Simulation summary

transition-state theory with Eckart tunneling on ωB97M-V//ωB97X-D3(BJ) run on gas-phase abstraction W((CH3)3CN)2(N(CH3)2)2 + H → W(CH3C(CH2)(CH3)N)((CH3)3CN)(N(CH3)2)2 + H2 (remark: not checked against measurements) finished: log10 of the ratio of reaction rate to collision rate at 100 °C in the high-pressure limit = -7.1, log10 of the ratio of reaction rate to collision rate at 200 °C in the high-pressure limit = -6.0, log10 of the ratio of reaction rate to collision rate at 300 °C in the high-pressure limit = -5.2, log10 of the ratio of reaction rate to collision rate at 400 °C in the high-pressure limit = -4.7
transition-state theory with Eckart tunneling on ωB97M-V//ωB97X-D3(BJ) run on ligand swap between (cod)Pt(CH3)2 and BCl3 in the gas phase, forming (cod)Pt(CH3)Cl + BCl2CH3, cod: 1,5-cyclooctadiene (remark: not checked against measurements; a far lower saddle may exist) finished: log10 of the ratio of reaction rate to collision rate at 100 °C in the high-pressure limit = -8.7, log10 of the ratio of reaction rate to collision rate at 200 °C in the high-pressure limit = -8.2, log10 of the ratio of reaction rate to collision rate at 300 °C in the high-pressure limit = -7.9, log10 of the ratio of reaction rate to collision rate at 400 °C in the high-pressure limit = -7.7